Computed values

Q: What does r²SCAN+rVV10 give for monoclinic Cu<sub>2</sub>GeS<sub>3</sub> (space group Cc)?
A: The cohesive energy E<sub>coh</sub> is 4.01 eV per atom.

Task: estimate the AFQMC result for zinc-blende InAs (space group F-43m) (on the r2SCAN+rVV10 structure).
Answer: cohesive energy E<sub>coh</sub> 3.10 eV per atom
As measured, it has a cohesive energy of 549 kJ/mol (zinc blende).

Task: estimate the r²SCAN result for YbTe (space group Fm-3m).
Answer: cohesive energy E<sub>coh</sub> 3.97 eV per atom

Task: estimate the r²SCAN result for RbInS2 (space group C2/c).
Answer: cohesive energy E<sub>coh</sub> 3.43 eV per atom

Task: estimate the r²SCAN+rVV10 result for triclinic WOF<sub>4</sub> (space group P-1).
Answer: cohesive energy E<sub>coh</sub> 5.25 eV per atom

Task: estimate the RPA result for half-Heusler SnNiHf (space group F-43m) (on the r2SCAN structure).
Answer: cohesive energy E<sub>coh</sub> 5.32 eV per atom

Task: estimate the r²SCAN+rVV10 result for 1T-SnSe2 (space group P-3m1).
Answer: cohesive energy E<sub>coh</sub> 3.40 eV per atom
Experimentally, it has a cohesive energy of 3.03 eV per atom (heats of formation).

Task: estimate the r²SCAN+rVV10 result for Bi4O3(BO3)2 (space group P21/c).
Answer: cohesive energy E<sub>coh</sub> 5.05 eV per atom